amorphous Co₄₁B₂₄Ta₂₀Fe₁₅ by r2SCAN (remark: a learned potential made the glass) → density 10.79 g/cm³, mean coordination 12.0, mean bond length 2.486 Å, formation energy -0.0759 eV/atom
amorphous Sn60Ga25Zn15 oxide by r2SCAN with HSE06's shift (remark: a learned potential made the glass) → refractive index at 633 nm 2.049
amorphous Sb₄₇Te₅₃ by r2SCAN with HSE06's shift (remark: a learned potential made the glass) → refractive index at 1550 nm 5.227
amorphous Ta58Hf42 oxide by r2SCAN+rVV10 (remark: a learned potential made the glass) → density 8.271 g/cm³, Young's modulus 117 GPa, mean coordination of the cations 5.99, mean bond length 2.026 Å, formation energy -3.29 eV/atom
amorphous Fe₆₉B₂₆W₅ by r2SCAN (remark: a learned potential made the glass) → density 8.136 g/cm³, mean coordination 12.0, mean bond length 2.450 Å, formation energy 0.0288 eV/atom
amorphous Ga₁₁Ge₈Te₅₈.₃S₂₂.₇ by r2SCAN+D3 (remark: a learned potential made the glass) → theoretical gap without tail states 1.10 eV
amorphous Ge₁₆Sn₁₀Se₇₄ by r2SCAN+rVV10 (remark: a learned potential made the glass) → density 4.384 g/cm³, Young's modulus 14.7 GPa, mean coordination 2.52, mean bond length 2.435 Å, formation energy -0.174 eV/atom
amorphous Hf74Nb14Si12 oxide by r2SCAN with HSE06's shift (remark: a learned potential made the glass) → theoretical Tauc gap 4.69 eV, refractive index at 633 nm 2.030
amorphous 31.6In₂O₃–18.8Ga₂O₃–31.6SnO₂–18ZnO (mol%) by r2SCAN (remark: a learned potential made the glass) → static dielectric constant 14.0
amorphous Sn51Al30Ga19 oxide by r2SCAN+rVV10 (remark: a learned potential made the glass) → density 5.564 g/cm³, Young's modulus 143 GPa, mean coordination of the cations 5.34, mean bond length 1.974 Å, formation energy -2.18 eV/atom
amorphous 69.3ZrO₂–26.1Ta₂O₅–4.6Lu₂O₃ (mol%) by r2SCAN (remark: a learned potential made the glass) → static dielectric constant 21.5
amorphous Si₀.₃₉Al₀.₃Mg₀.₁₉Ta₀.₁₂O₁.₂₅₁N₀.₃₁₃ by r2SCAN (remark: a learned potential made the glass) → formation energy -2.573 eV/atom